When Y2GaAlN4 (Pmm2) (lattice parameters set to In2GaAlN4 values) is calculated with PBE, the average nearest-neighbor distance ⟨dNN⟩ is 1.971 Å and the ⟨dNN⟩ (Y site, 5-fold coordination) is 2.281 Å.
When Zn2InAl3O8 (R-3m) (under +1.2% shear between [1-100] and [0001]) is calculated with PBEsol, the average nearest-neighbor distance ⟨dNN⟩ is 1.946 Å, the shortest O–neighbor distance in the first coordination shell is 1.915 Å and the d_max from O to its first coordination shell is 2.131 Å.